With LDA, we obtain for the (100) face of MnCr₂TaO₈ [Cmmm] (9.5 Å thick film) (remark: not the ground state) a calculated energy gap of 0.00 eV.
Calculations on a P-for-S substitution (site 2 of 3) in Sc₆SeS₅ [C2/m] (substitution level 1/20) with GGA-PBEsol yield an electronic density of states near the Fermi level (within about 0.4 eV) of 0.499 states/eV per atom.
With r²SCAN, we obtain for the (010) face of RaN₂ [C2/c] (6.7 Å thick film) an electronic density of states near the Fermi level (within about 0.2 eV) of 0.655 states/eV per atom.
Calculations on an In-for-Zn substitution in BaSrPd₂Zn₂ [P3̄m1] (substitution level 1/8) with r²SCAN yield an a-axis length of 4.466 Å, a length of lattice vector c of 8.947 Å, an average nearest-neighbor distance at the 3-coordinate dopant site of 2.691 Å and a change in average atomic volume of 1.833 %.
Calculations on a 2D form of VPtS₂Se₂ [C2/m] (2L) with LDA yield an electronic density of states near the Fermi level (within about 0.2 eV) of 0.551 states/eV per atom, a spin polarization near the Fermi level of -10.99 % and a maximum site-projected spin moment of 0.565 Bohr magnetons.
With HSE, we obtain for a Cl-for-C substitution (2-fold site) in Mg₂C₃ [P2₁/c] (substitution level 1/18) a calculated largest eigenvalue gap in the neighborhood of the Fermi level of 1.167 eV, a calculated energy gap between occupied and unoccupied states of 1.167 eV, a net μ_spin per cell of 1 Bohr magnetons and a maximum site-projected spin moment of 0.172 Bohr magnetons.
Calculations on S substituting for O (site 4 of 4) in BaCaC2O6 [P21/m] (1 in 24) with GW (G0W0 from r2SCAN) yield a calculated largest eigenvalue gap in the neighborhood of the Fermi level of 7.184 eV and a calculated energy gap between occupied and unoccupied states of 7.184 eV.
With GGA-PBEsol, we obtain for Ta6W [C2/m] an electronic density of states near the Fermi level (within about 0.4 eV) of 1.144 states/eV per atom.
With r2SCAN+rVV10, we obtain for a neutral vanadium monovacancy (site 1 of 3) in V₃RuRh₄ [Amm2] (32 atoms per supercell) an electronic density of states near the Fermi level (within about 0.4 eV) of 0.829 states/eV per atom, a spin polarization near the Fermi level of 10.96 %, a net μ_spin per cell of 8.351 Bohr magnetons and a maximum site-projected spin moment of 1.254 Bohr magnetons.
Calculations on a neutral Se-on-Hg antisite (site 3 of 3) in CdHg6ZnSe8 [P-42m] (32-atom cell) with HSE yield a calculated largest eigenvalue gap in the neighborhood of the Fermi level of 0.650 eV and a calculated energy gap between occupied and unoccupied states of 0.650 eV.
Calculations on a neutral native Ga interstitial in SrAg₂GaSn [Imm2] (25 atoms per supercell) with GGA-PBEsol yield an electronic density of states near the Fermi level (within about 0.4 eV) of 0.354 states/eV per atom.
Calculations on CaCu₃Si₄O₁₂ [Im3̄] with GAM yield a mean atomic volume of 8.7 Å³/atom.
With HSE, we obtain for the (101̄1) face of Au₇Ag₆ [R3̄m] (4.6 Å thick film) a calculated energy gap of 0.00 eV.
Calculations on YLu₃Si₄ [Cm] with GGA-PBEsol yield a K0 of 101 GPa.
Calculations on an Ag-for-Ni substitution in ScNi₂B [P3₂12] (substitution level 1/18) with optB88-vdW (remark: doubtful: it includes the strain energy of another functional's geometry) yield an energy of substitution of 1.65 eV.
With r²SCAN, we obtain for Zr₄Ta₂NiGe₂ [Amm2] a formation energy per atom of -0.44 eV/atom.
With HSEsol, we obtain for SnGe₁₁ [C222] an electronic density of states near the Fermi level (within about 0.4 eV) of 0.015 states/eV per atom.
Calculations on a Cu-for-Cr substitution in BaCrS₂ [P4/nmm] (substitution level 1/8) with r²SCAN yield an energy of substitution of 0.82 eV.
Calculations on a neutral Ge vacancy (site 2 of 2) in Ge4HfSnO8 [P2/m] (42-atom cell) with DD-RSH-CAM yield a calculated energy gap between occupied and unoccupied states of 1.266 eV and a net μ_spin per cell of 2 Bohr magnetons.
Calculations on a neutral Si-on-Co antisite in ThCr2Si2-type LaCo2Si2 [I4/mmm] (25-atom cell, from the pure elements) with rMS-RPBEl (remark: doubtful: it includes the strain energy of another functional's geometry) yield a defect formation energy of 0.97 eV.
With SevenNet-0 (machine-learned potential), we obtain for the (101) surface of U2O2Te [I4/mmm] (3.7 Å film) a surface energy per unit area of 0.90 J/m2.
With GGA-PBEsol, we obtain for a neutral Cd monovacancy (site 2 of 6) in MgCd₆HgTe₈ [P1] (32 atoms per supercell) a calculated largest eigenvalue gap in the neighborhood of the Fermi level of 0.626 eV and a calculated energy gap between occupied and unoccupied states of 0.000 eV.
Calculations on InGaTeS [Ima2] with MS1 (remark: doubtful: the cell and its end members may not have kept one structure) yield a mixing enthalpy with respect to I4/mcm InGaTe₂ and I4/mcm InGaS₂ of 19.23 meV per atom.
With GGA-PBEsol, we obtain for a neutral Ta monovacancy in InTaO₄ [Cmmm] (24 atoms per supercell) a calculated largest eigenvalue gap in the neighborhood of the Fermi level of 3.209 eV and a calculated energy gap between occupied and unoccupied states of 0.000 eV.